DFT results

| Formula | Case | Theory | Result |
|---|---|---|---|
| 180° DW on (010) in o-Hf<sub>0.5</sub>Zr<sub>0.5</sub>O<sub>2</sub> (Pca21) | with the tetragonal pattern kept and the polar layers shifted by half a cell, cations ordered in planes that alternate along b | r²SCAN+rVV10 | mean bond length of Zr (inside a domain) 2.160 Å; mean bond length of Hf (inside a domain) 2.144 Å; mean bond length of Zr (at the wall) 2.169 Å; mean bond length of Hf (at the wall) 2.226 Å; mean bond length of Hf (at the moving wall's transition state) 2.155 Å; mean bond length of Zr (at the moving wall's transition state) 2.198 Å |
| 180° DW on (110) in o-Zr<sub>0.75</sub>Hf<sub>0.25</sub>O<sub>2</sub> (Pca21) | a twin that exchanges a and b, by the operation (b,-a,-c), cations ordered with one Hf in each 12-atom cell | r²SCAN+rVV10 | mean bond length of Zr (inside a domain) 2.160 Å; mean bond length of Hf (inside a domain) 2.144 Å; mean bond length of Zr (at the wall) 2.177 Å; mean bond length of Hf (at the wall) 2.168 Å; mean bond length of Hf (at the moving wall's transition state) 2.200 Å; mean bond length of Zr (at the moving wall's transition state) 2.198 Å |
| 180° DW on (100) in o-ZrO<sub>2</sub> (Pca21) | with the tetragonal pattern kept and the polar layers in register | r²SCAN+rVV10 | mean bond length of Zr (inside a domain) 2.160 Å; mean bond length of Zr (at the wall) 2.160 Å; mean bond length of Zr (at the moving wall's transition state) 2.161 Å |